Q: What does LAK on r2SCAN geometries give for an O atom (bonded to 1 In and 2 Ga; 2.90 Å from the defect) at an O vacancy with one H 3.7 Å away (charge -1; as H on metal; the missing O was bonded to 1 In and 2 Ga; the metals nearest to the vacant site are In at 1.5 Å, In at 2.0 Å, In at 2.4 Å, In at 3.3 Å and Ga at 3.3 Å) in amorphous In-Ga oxide (In:Ga = 1:1) (remark: such values missed their lab check; a learned potential made the glass; it may ionize in a larger cell; metals trap two of the electrons, and in HSE06 such forms are almost never as stable as charge +1)?
A: The C_Q(¹⁷O) is 5.25 MHz.

Q: What does r2SCAN give for an O atom (bonded to 3 Zn; 3.14 Å from the defect) at an O vacancy holding one H (charge +1; as H on metal; the missing O was bonded to 1 Ga and 3 Zn; nearest metals Zn at 1.8 Å, Zn at 1.9 Å, Zn at 2.8 Å, Ga at 3.0 Å and Zn at 3.2 Å) in amorphous oxide of Ga and Zn in the atomic ratio 1:2 (remark: such values missed their lab check; a learned potential made the glass; includes a lasting rearrangement of the glass; the sign means little, as η is near 1)?
A: The C_Q(¹⁷O) is -4.04 MHz and the quadrupole asymmetry parameter η is 0.99.

Task: estimate the r2SCAN result for an O atom (of a hydroxyl; neighbours Ga at 1.88 Å (which has 4 O), In at 2.11 Å (4 O); H at 1.005 Å; 1.0 Å from the defect) at interstitial H (charge +1; as a hydroxyl; nearest metals Ga at 2.4 Å, Ga at 2.5 Å, In at 2.6 Å, Ga at 2.7 Å and In at 3.0 Å) in amorphous In-Ga-Zn oxide (In:Ga:Zn = 1:2:1) (remark: such values missed their lab check; a learned potential made the glass).
Answer: C_Q(¹⁷O) 5.26 MHz and quadrupole asymmetry parameter η 0.54

Task: estimate the r2SCAN result for an O atom (bonded to 1 Ga and 2 Zn; 2.79 Å from the defect) at an O vacancy (charge 0; the missing O was bonded to 1 Ga and 2 Zn; nearest metals Zn at 1.4 Å, Ga at 1.7 Å, Zn at 1.9 Å, Ga at 3.1 Å and Ga at 3.4 Å) in amorphous Ga-Zn oxide (Ga:Zn = 1:1) (remark: such values missed their lab check; a learned potential made the glass).
Answer: C_Q(¹⁷O) 4.16 MHz and quadrupole asymmetry parameter η 0.39

Task: estimate the r2SCAN result for an O atom (bonded to 2 In and 2 Zn; 2.85 Å from the defect) at an O vacancy with one H 2.6 Å away (charge -1; as H on metal; the missing O was bonded to 3 In and 1 Zn; the metals nearest to the vacant site are Ga at 1.7 Å, In at 1.7 Å, In at 2.5 Å, In at 2.9 Å and Zn at 3.2 Å) in amorphous In-Ga-Zn oxide (In:Ga:Zn = 4:1:1) (remark: such values missed their lab check; a learned potential made the glass; metals trap two of the electrons, and in HSE06 such forms are almost never as stable as charge +1).
Answer: C_Q(¹⁷O) 1.91 MHz and quadrupole asymmetry parameter η 0.63

Task: estimate the r2SCAN result for an O atom (bonded to 1 Ga and 3 Zn; 3.00 Å from the defect) at an O vacancy holding one H (charge +1; as H on metal; the missing O was bonded to 2 Ga and 1 Zn; nearest metals Ga at 1.9 Å, Ga at 2.0 Å, Zn at 2.6 Å, Zn at 3.0 Å and Zn at 3.4 Å) in amorphous oxide of Ga and Zn in the atomic ratio 1:5 (remark: such values missed their lab check; a learned potential made the glass; the sign means little, as η is near 1).
Answer: C_Q(¹⁷O) 3.40 MHz and quadrupole asymmetry parameter η 0.97

Q: What does r2SCAN give for an O atom (bonded to 1 In and 2 Ga; 2.47 Å from the defect) at an O vacancy holding one H (charge -1; as H on metal; the missing O was bonded to 2 In and 1 Ga; nearest metals In at 2.0 Å, Ga at 2.2 Å, In at 2.3 Å, In at 3.4 Å and Ga at 3.6 Å) in non-crystalline In–Ga–Zn oxide with [In]:[Ga]:[Zn] = 3:1:1 (remark: such values missed their lab check; a learned potential made the glass; metals trap two of the electrons, and in HSE06 such forms are almost never as stable as charge +1)?
A: The C_Q(¹⁷O) is 4.02 MHz and the quadrupole asymmetry parameter η is 0.74.

Q: What does HSE06 on r2SCAN geometries give for an O atom (bonded to 2 In and 2 Zn; 3.14 Å from the defect) at interstitial H (charge +1; as a hydroxyl; nearest metals Zn at 2.3 Å, Zn at 2.4 Å, Zn at 2.5 Å, In at 2.6 Å and Zn at 2.7 Å) in amorphous oxide of In and Zn in the atomic ratio 1:2 (remark: such values missed their lab check; a learned potential made the glass; includes a lasting rearrangement of the glass)?
A: The C_Q(¹⁷O) is 2.68 MHz.

Task: estimate the r2SCAN result for an O atom (bonded to 2 Ga and 1 Zn; 2.69 Å from the defect) at an O vacancy holding one H (charge +1; as H on metal; the missing O was bonded to 1 In and 2 Ga; nearest metals Ga at 1.8 Å, Ga at 1.9 Å, In at 2.4 Å, Ga at 3.2 Å and Ga at 3.5 Å) in amorphous In-Ga-Zn oxide (In:Ga:Zn = 1:4:1) (remark: such values missed their lab check; a learned potential made the glass).
Answer: C_Q(¹⁷O) -5.11 MHz and quadrupole asymmetry parameter η 0.71

Task: estimate the HSE06 on r2SCAN geometries result for an O atom (bonded to 3 In; 1.73 Å from the defect) at interstitial H (charge +1; as a hydroxyl; nearest metals Ga at 2.4 Å, In at 2.6 Å, In at 2.7 Å, In at 2.9 Å and In at 3.1 Å) in amorphous oxide of In and Ga in the atomic ratio 3:1 (remark: such values missed their lab check; a learned potential made the glass).
Answer: C_Q(¹⁷O) 4.13 MHz

Q: What does LAK on r2SCAN geometries give for an O atom (bonded to 3 In and 1 Ga at 1.97 to 2.22 Å) in amorphous oxide of In and Ga in the atomic ratio 2:1 (defect-free, quenched sample 3) (remark: such values missed their lab check; a learned potential made the glass)?
A: The C_Q(¹⁷O) is 1.61 MHz.

Q: What does r2SCAN with semicore states give for an O atom (bonded to 2 Ga and 1 Zn at 1.82 to 1.95 Å) in amorphous Ga-Zn oxide (Ga:Zn = 2:1) (defect-free, quenched sample 6) (remark: such values missed their lab check; a learned potential made the glass)?
A: The C_Q(¹⁷O) is 4.86 MHz.

Q: What does r2SCAN give for an O atom (neighbours Ga at 1.86 Å (which has 4 O), Ga at 1.89 Å (3 O), In at 2.13 Å (6 O); 2.42 Å from the defect) at an O vacancy holding one H (charge -1; as H on metal; the missing O was bonded to 1 In and 2 Ga; nearest metals Ga at 1.4 Å, Ga at 1.6 Å, In at 2.4 Å, Ga at 2.9 Å and Ga at 3.4 Å) in amorphous In-Ga oxide (In:Ga = 1:5) (remark: such values missed their lab check; a learned potential made the glass; metals trap two of the electrons, and in HSE06 such forms are almost never as stable as charge +1)?
A: The C_Q(¹⁷O) is -5.29 MHz and the quadrupole asymmetry parameter η is 0.67.

Task: estimate the LAK on r2SCAN geometries result for an O atom (bonded to 3 In and 1 Zn at 2.07 to 2.20 Å) in amorphous oxide of In and Zn in the atomic ratio 2:1 (defect-free, quenched sample 8) (remark: such values missed their lab check; a learned potential made the glass).
Answer: C_Q(¹⁷O) 3.06 MHz

Task: estimate the r2SCAN with semicore states result for an O atom (bonded to 2 Ga and 1 Zn at 1.81 to 2.27 Å) in amorphous oxide of Ga and Zn in the atomic ratio 5:1 (defect-free, quenched sample 6) (remark: such values missed their lab check; a learned potential made the glass; the sign means little, as η is near 1).
Answer: C_Q(¹⁷O) -3.72 MHz

Q: What does LAK on r2SCAN geometries give for an O atom (neighbours Ga at 1.83 Å (which has 4 O), Zn at 1.96 Å (4 O), In at 2.13 Å (6 O); 2.18 Å from the defect) at an O vacancy holding one H (charge +1; as H on metal; the missing O was bonded to 1 In, 2 Ga and 1 Zn; nearest metals Ga at 2.0 Å, Zn at 2.1 Å, In at 2.3 Å, Ga at 2.4 Å and Ga at 3.4 Å) in non-crystalline In–Ga–Zn oxide with [In]:[Ga]:[Zn] = 2:3:1 (remark: such values missed their lab check; a learned potential made the glass; includes a lasting rearrangement of the glass)?
A: The C_Q(¹⁷O) is 4.36 MHz and the quadrupole asymmetry parameter η is 0.83.

Task: estimate the LAK on r2SCAN geometries result for an O atom (bonded to 3 In at 2.02 to 2.10 Å) in non-crystalline In–Ga–Zn oxide with [In]:[Ga]:[Zn] = 3:2:1 (defect-free, quenched sample 7) (remark: such values missed their lab check; a learned potential made the glass).
Answer: C_Q(¹⁷O) 4.98 MHz

Q: What does r2SCAN give for an O atom (bonded to 2 Ga and 1 Zn; 2.70 Å from the defect) at an O vacancy holding one H (charge +1; as H on metal; the missing O was bonded to 1 Ga and 3 Zn; nearest metals Zn at 1.6 Å, Ga at 2.3 Å, Zn at 2.5 Å, Ga at 3.0 Å and Zn at 3.2 Å) in non-crystalline In–Ga–Zn oxide with [In]:[Ga]:[Zn] = 1:3:6 (remark: such values missed their lab check; a learned potential made the glass)?
A: The C_Q(¹⁷O) is 6.19 MHz and the quadrupole asymmetry parameter η is 0.09.

Q: What does LAK on r2SCAN geometries give for an O atom (bonded to 1 In and 2 Ga at 1.85 to 2.10 Å) (the higher in coupling of 2 such) in amorphous oxide of In and Ga in the atomic ratio 1:2 (defect-free, quenched sample 7) (remark: such values missed their lab check; a learned potential made the glass)?
A: The C_Q(¹⁷O) is 4.82 MHz.

Task: estimate the r2SCAN with semicore states result for an O atom (bonded to 1 In and 3 Zn at 1.88 to 2.27 Å) in amorphous In-Ga-Zn oxide (In:Ga:Zn = 1:1:2) (defect-free, quenched sample 7) (remark: such values missed their lab check; a learned potential made the glass).
Answer: C_Q(¹⁷O) 2.46 MHz

Task: estimate the r2SCAN result for an O atom (bonded to 1 In and 2 Zn; 3.16 Å from the defect) at an O vacancy holding one H (charge -1; as H on metal; the missing O was bonded to 2 In and 2 Zn; nearest metals Zn at 1.8 Å, Zn at 2.0 Å, In at 2.3 Å, In at 2.7 Å and Zn at 3.4 Å) in amorphous oxide of In and Zn in the atomic ratio 1:5 (remark: such values missed their lab check; a learned potential made the glass; it may ionize in a larger cell; metals trap two of the electrons, and in HSE06 such forms are almost never as stable as charge +1).
Answer: C_Q(¹⁷O) 3.10 MHz and quadrupole asymmetry parameter η 0.83

Q: What does HSE06 on r2SCAN geometries give for an O atom (bonded to 1 In and 2 Ga; 3.71 Å from the defect) at an O vacancy holding one H (charge +1; as H on metal; the missing O was bonded to 2 In and 1 Ga; nearest metals In at 2.1 Å, In at 2.3 Å, Ga at 2.7 Å, Zn at 3.0 Å and Ga at 3.2 Å) in non-crystalline In–Ga–Zn oxide with [In]:[Ga]:[Zn] = 2:1:3 (remark: such values missed their lab check; a learned potential made the glass; includes a lasting rearrangement of the glass)?
A: The C_Q(¹⁷O) is 5.07 MHz.

Q: What does r2SCAN give for an O atom (of a hydroxyl; neighbours Ga at 1.98 Å (which has 4 O), In at 2.24 Å (5 O), In at 2.31 Å (6 O); H at 1.031 Å; 1.03 Å from the defect) at interstitial H (charge +1; as a hydroxyl; nearest metals In at 2.6 Å, In at 2.7 Å, Ga at 2.7 Å, In at 2.8 Å and In at 3.0 Å) in non-crystalline In–Ga–Zn oxide with [In]:[Ga]:[Zn] = 2:1:2 (remark: such values missed their lab check; a learned potential made the glass; the sign means little, as η is near 1)?
A: The C_Q(¹⁷O) is -2.99 MHz and the quadrupole asymmetry parameter η is 0.92.

Task: estimate the HSE06 on r2SCAN geometries result for an O atom (bonded to 4 In; 2.58 Å from the defect) at interstitial H (charge -1; as H on metal; nearest metals In at 1.8 Å, In at 2.0 Å, In at 2.9 Å, In at 3.1 Å and In at 3.1 Å) in amorphous In₂O₃ (remark: such values missed their lab check; a learned potential made the glass; usually not the lowest form at this charge; includes a lasting rearrangement of the glass).
Answer: C_Q(¹⁷O) 1.87 MHz